Simulation summary

According to r2SCAN+D3(BJ), a two-dimensional crystal of Li2RuBr6 (P-31m) (2 layers) (remark: doubtful: the run may have ended in a false, metastable or unconverged electronic or spin state) has an E_vac − EF of 6.47 eV. At the vdW-DF3-opt1 level, the (100) surface of Mg4Zr5 (I4/mmm) (4.7 Å film) shows an E_vac − EF of 3.60 eV.